When vanadium replacing Ge in cristobalite-like GeSe2 in I-42d, tetragonal is calculated with HSE06, the distance from the V atom to its nearest neighbour, Se (charge +1) is 2.27 Å, the displacement of the V atom from the lattice site (charge +1) is 0.02 Å, the distance from the V atom to its nearest neighbour, Se (charge 0) is 2.32 Å, the displacement of the V atom from the lattice site (charge 0) is 0.01 Å, the distance from the V atom to its nearest neighbour, Se (charge -1) is 2.41 Å and the displacement of the V atom from the lattice site (charge -1) is 0.01 Å.